Simulation summary

Task: estimate the PBEsol on r²SCAN+rVV10 geometries result for perovskite-type BaTiO₃ incorporating 1 Al on the Ti sublattice and 1 H in the interstices per 8 formula units (minimum-energy configuration among those sampled, fully optimized, P1 symmetry, a ≤ b ≤ c in pseudocubic notation) (remark: not checked against measurements).
Answer: mean Born effective charge Z*_aa of H 0.35 e, average Z*_bb(H) 0.48 e and avg. H Born effective charge (BEC, cc component) 0.72 e